Calculations on NbC on 2.15 nm HfO2 and 0.4 nm SiO2, cap plane with 1 Al and 2 Zr, oxygen plane with 3 vacant, contact plane with 4 vacant, second plane with 2 N with VASP (PBE) yield a threshold voltage of 0.565 V, a log₁₀ of the gate dielectric leakage of -5.18 A/cm², a channel carrier density n_s of 2.40 10¹²/cm² and an effective metal work function of 4.76 eV.